reaction 2 Ni(PF3)4(g) + 3 AlI3(g) + 9/2 H2(g) → Ni2Al3(s) + 8 PF3(g) + 9 HI(g)
functional: ωB97M-V with measured sublimation enthalpies and rev-vdW-DF2's formation energy of the solid
remark: this method missed its lab check
reaction enthalpy at 298 K: 7.28 eV